Calculated properties

At the r²SCAN+U level, CrHfO6Sb (P42nm, #102) shows a B0 of 219 GPa.
According to DFT (r2SCAN), ErHf3Ru4 (Im-3m) has a B0 of 191 GPa.